First-principles data

Calculations on PbIF (P4/nmm) with r2SCAN+rVV10 yield a density of 7.43 g/cm³, an energy above competing phases of -15 meV/atom and a cohesive energy of 3.50 eV/atom.
With r2SCAN, we obtain for USr2N3Br (P-6m2) a density of 6.05 g/cm³, an energy above competing phases of -77 meV/atom and a cohesive energy of 5.20 eV/atom.
Calculations on Fe2MgP2 (I4/mmm) with r2SCAN yield a density of 5.12 g/cm³, an energy above competing phases of 77 meV/atom, a cohesive energy of 4.01 eV/atom and a states at Fermi level of 0.42 per eV per atom.
With r2SCAN+rVV10, we obtain for Sn5InScTh (P4/mmm) (no spin) a density of 8.17 g/cm³, a cohesive energy of 4.18 eV/atom and a states at Fermi level of 0.585 per eV per atom.